{"formula": "orthorhombic Sn4Pd", "sg": "No. 68", "case": "(001) facet, 9.8 Å thin film", "xc": "PET-OMat-S (machine-learned potential)", "surface energy per unit area [J m-2]": 0.56}
{"formula": "tetragonal SiO2", "sg": "No. 141", "case": "(100) facet, 7.0 Å thin film", "observed": "SiO2 (amorphous): mean surface energy 0.27 J/m² (surface enthalpy)", "xc": "DFT (PBE)", "remark": "doubtful: it includes the strain energy of another functional's geometry", "surface energy per unit area [J m-2]": 1.04}
{"formula": "trigonal Ga2PAs", "sg": "No. 156", "case": "(11-20) facet, 7.8 Å thin film", "xc": "DFT (PBE)", "remark": "doubtful: it includes the strain energy of another functional's geometry", "surface energy per unit area [J m-2]": 0.53}
{"formula": "tetragonal HfCo2Si2", "sg": "No. 139", "case": "(100) facet, 5.5 Å thin film", "xc": "SCAN", "remark": "doubtful: it includes the strain energy of another functional's geometry", "surface energy per unit area [J m-2]": 2.88}
{"formula": "rhombohedral CdSnTe2", "sg": "No. 166", "case": "(11-20) facet, 6.5 Å thin film", "xc": "DFT-LDA", "surface energy per unit area [J m-2]": 0.52}
{"formula": "Na2Au", "sg": "I4/mcm", "case": "(101) surface, 10.9 Å film", "xc": "r²SCAN+SOC", "remark": "doubtful: it includes the strain energy of another functional's geometry", "surface energy per unit area [J m-2]": 0.42}
{"formula": "monoclinic Cu4AgNi", "sg": "No. 8", "case": "(010) facet, 7.4 Å thin film", "xc": "DFT (PBE)", "surface energy per unit area [J m-2]": 1.39}
{"formula": "monoclinic Mg2PdPt", "sg": "No. 12", "case": "(010) facet, 6.0 Å thin film", "xc": "PET-MAD-S 1.6 (machine-learned potential)", "surface energy per unit area [J m-2]": 1.26}
{"formula": "orthorhombic AuRuGe2", "sg": "No. 31", "case": "(100) facet, 5.5 Å thin film", "xc": "DFT-LDA", "remark": "doubtful: it includes the strain energy of another functional's geometry", "surface energy per unit area [J m-2]": 1.49}
{"formula": "Cu2Sb-type MnAlGe", "sg": "P4/nmm", "case": "(100) surface, 3.9 Å film", "xc": "PET-OMat-S (machine-learned potential)", "surface energy per unit area [J m-2]": 1.29}
{"formula": "rock-salt NaH", "case": "(110) facet, 10.2 Å thin film", "xc": "r²SCAN+D3(BJ)", "remark": "doubtful: it includes the strain energy of another functional's geometry", "surface energy per unit area [J m-2]": 0.65}
{"formula": "monoclinic Zn4ScNaN4", "sg": "No. 10", "case": "(100) facet, 17.3 Å thin film", "xc": "DFT (PBEsol)", "surface energy per unit area [J m-2]": 0.77}
{"formula": "L10 NiCu", "sg": "P4/mmm", "case": "(101) surface, 10.0 Å film", "xc": "DFT-LDA", "surface energy per unit area [J m-2]": 2.13}
{"formula": "CsCl-type CdAg", "case": "(110) facet, 4.7 Å thin film", "xc": "DFT-LDA", "remark": "doubtful: it includes the strain energy of another functional's geometry", "surface energy per unit area [J m-2]": 0.98}
{"formula": "rhombohedral NbTiC2", "sg": "No. 166", "case": "(11-20) facet, 4.6 Å thin film", "xc": "DFT (r2SCAN)", "remark": "doubtful: it includes the strain energy of another functional's geometry", "surface energy per unit area [J m-2]": 3.65}
{"formula": "ThCu2", "sg": "P6/mmm", "case": "(11-20) surface, 10.8 Å film", "xc": "DFT (PBEsol)", "surface energy per unit area [J m-2]": 1.72}
{"formula": "alpha-cristobalite-like CO2", "sg": "No. 92", "case": "(100) facet, 8.0 Å thin film", "xc": "DFT-LDA", "surface energy per unit area [J m-2]": 0.56}
{"formula": "alpha-ThSi2-type SrSi2", "case": "(100) facet, 8.8 Å thin film", "xc": "DFT (PBEsol)", "surface energy per unit area [J m-2]": 0.89}
{"formula": "monoclinic KSb", "sg": "No. 14", "case": "(010) facet, 14.2 Å thin film", "xc": "PET-OMat-S (machine-learned potential)", "surface energy per unit area [J m-2]": 0.24}
{"formula": "Ge5Si3C2", "sg": "R3m", "case": "(11-20) surface, 5.4 Å film", "xc": "MACE-MPA-0 (machine-learned potential)", "surface energy per unit area [J m-2]": 0.52}
{"formula": "trigonal PtK2C2", "sg": "No. 164", "case": "(11-20) facet, 12.7 Å thin film", "xc": "DFT (r2SCAN)", "surface energy per unit area [J m-2]": 0.46}
{"formula": "HfO2", "sg": "Pca21", "case": "(010) surface, 5.0 Å film", "xc": "CHGNet 0.3.0+D3(BJ) (machine-learned potential)", "surface energy per unit area [J m-2]": 1.71}
{"formula": "C14 TaCo2", "sg": "P63/mmc", "case": "(10-10) surface, 12.4 Å film", "xc": "PET-OMat-S (machine-learned potential)", "surface energy per unit area [J m-2]": 2.63}
{"formula": "Al5GaSb6", "sg": "Cm", "case": "(010) surface, 19.8 Å film", "xc": "PBE+D3(BJ)", "remark": "doubtful: it includes the strain energy of another functional's geometry", "surface energy per unit area [J m-2]": 0.81}
{"formula": "cubic AlYLuMg", "sg": "No. 216", "case": "(110) facet, 5.1 Å thin film", "xc": "DFT (PBEsol)", "surface energy per unit area [J m-2]": 1.24}
{"formula": "hcp Ag", "sg": "No. 194", "case": "(0001) facet, 16.4 Å thin film", "observed": "Ag (Fm-3m): mean surface energy 1.1 J/m² (solid-vapour, at the melting point)", "xc": "DFT (PBEsol)", "surface energy per unit area [J m-2]": 0.99}
{"formula": "β-MnO2", "sg": "No. 136", "case": "(001) facet, 5.7 Å thin film", "xc": "DFT (PBEsol)", "remark": "not the ground state", "surface energy per unit area [J m-2]": 1.70}
{"formula": "rhombohedral YKF4", "sg": "No. 166", "case": "(11-20) facet, 4.0 Å thin film", "xc": "rev-vdW-DF2", "remark": "doubtful: it includes the strain energy of another functional's geometry", "surface energy per unit area [J m-2]": 0.39}
{"formula": "orthorhombic HfSiO4", "sg": "No. 31", "case": "(100) facet, 6.0 Å thin film", "xc": "MACE-MPA-0+D3(BJ) (machine-learned potential)", "surface energy per unit area [J m-2]": 0.82}
{"formula": "orthorhombic Pt2GeSi", "sg": "No. 51", "case": "(100) facet, 9.8 Å thin film", "xc": "DFT (PBE)", "remark": "doubtful: it includes the strain energy of another functional's geometry", "surface energy per unit area [J m-2]": 0.51}
{"formula": "epsilon-FeSi-type NiSi", "case": "(001) facet, 4.5 Å thin film", "xc": "DFT-LDA", "remark": "doubtful: it includes the strain energy of another functional's geometry", "surface energy per unit area [J m-2]": 1.48}
{"formula": "TaN", "sg": "P-62m", "case": "(10-10) surface, 15.0 Å film", "xc": "PET-MAD-S 1.6 (machine-learned potential)", "surface energy per unit area [J m-2]": 3.46}